compound & space group & method & result & experimental value \\
\hline
tetragonal LiS2Tl & I-42d & HSE06 & theoretical Eg^dir 2.20 eV & - \\
low-pressure BMg3N3 & - & HSE06 & theoretical Eg^dir 2.59 eV; calculated density 2.41 g cm⁻³; energy relative to the most stable decomposition products 38 meV/atom & density 2.39 g/cm³ (hexagonal, Mg3BN3(I), low-pressure phase) \\
monoclinic Ag2O3Pt & Cm & HSE06 & theoretical Eg^dir 2.12 eV & - \\
tetragonal Ba2Sb4Si & I-42d & HSE06 & theoretical Eg^dir 0.62 eV & - \\